Simulation summary

According to r2SCAN, wurtzite-stannite Cu2MgSiS4 has a slope of the CB edge energy vs. temperature at T = 300 K in a fixed cell of -0.31 meV/K, a fixed-lattice zero-point renormalisation of the conduction band edge of -74 meV and a CBM renormalization at 300 K without thermal expansion of -131 meV.
At the r2SCAN level, ordered In0.125Ga0.875As (F-43m) shows a centroid of the In-projected phonon DOS of 134 cm⁻¹, a centroid of the Ga-projected phonon DOS of 172 cm⁻¹ and a centroid of the As-projected phonon DOS of 185 cm⁻¹.
At the r2SCAN level, Er(SeO3)Cl (Pnma) (600 K) shows a wavenumber below which modes carry 50% of the heat in a polycrystal with 100 nm grains of 47 cm⁻¹ and a wavenumber below which modes carry 90% of the heat in a polycrystal with 100 nm grains of 203 cm⁻¹.
At the r²SCAN + spin-orbit coupling level, ZnInAlSe4 (I-4) shows a Seebeck coefficient along a at zero doping and T = 900 K of -679 μV/K and an intrinsic Seebeck coefficient along the c axis at 900 K of -627 μV/K.